one Ru atom adsorbed on W(110) containing 25 at.% Ru in the topmost layer was studied in r2SCAN+rVV10 (remark: the added element's arrangement is assumed), where its shortest adatom–W bond length at the saddle point of the hop with the lowest activation energy equals 2.30 Å, its Δz from the clean surface's topmost atom, at the saddle point of the hop with the lowest activation energy equals 1.83 Å, its Bader charge at the transition state for the most favourable hop equals -0.48 e and its size of the adatom's Hirshfeld spin moment at the activated state of the easiest hop equals 0.57 μ_B.